4H-SiC, Tc-on-Si substitution (Tc_Si), 4H polytype, charge +1, spin 1, on the quasi-cubic site of Si, about C3v symmetry, nucleus: C with 4 Si at 1.87 to 1.89 Å, 4.38 Å from the atom with the most spin, mean of 6 alike by r²SCAN on HSE06 geometries -> Voronoi spin population of the atom 0.004 electrons
m-HfO2, C–Sc defect pair (C_O–Sc_Hf), charge +1, spin 1, on the O site with 3 Hf at a mean 2.08 Å, about C1 symmetry, nucleus: Hf with 7 O at 2.03 to 2.32 Å, 3.16 Å from the atom with the most spin by hybrid DFT (HSE06) (remark: the ground state is unsure) -> Voronoi spin population of the atom 0.020 electrons, l = 0 projected spin population in the atom's PAW sphere 0.001 electrons, atomic p spin population ρp (PAW sphere) 0.001 electrons, d-projected spin magnetization within the atom's PAW sphere 0.016 electrons
hexagonal La2O3 (P-3m1), N on O's site next to Y on La's site, charge 0, spin 1/2, on the O site with 6 La at a mean 2.73 Å, about Cs symmetry, nucleus: La with 6 O at 2.36 to 2.72 Å and 1 N at 2.71 Å, 2.71 Å from the atom with the most spin, mean of 2 alike by PBEsol on HSE06 geometries -> Voronoi spin population of the atom 0.013 electrons